DFT results

| Crystal | Space group | Case | Method | Calculated maximum gap around the Fermi energy [eV] | Calculated energy gap between occupied and unoccupied states [eV] | Cell spin magnetic moment [μ_B] | Maximum local spin moment [μ_B] |
|---|---|---|---|---|---|---|---|
| Ho3CuSiS7 | P63, hexagonal | neutral V_S (site 1 of 3), 24-atom supercell | HSE | 1.646 | 1.646 | 24 | 3.995 |